Calculated properties

We ran PBEsol on HSE06 geometries on the P-P pair (P_Si–P_Si) in beta-trisilicon tetranitride (-1 charge state, S = 1/2, symmetry close to C1) (remark: this charge is never the stable one) and found that its net spin on all the N atoms is 0.34 electrons, its net spin on all the P atoms is 0.53 electrons and its net spin on all the Si atoms is 0.13 electrons.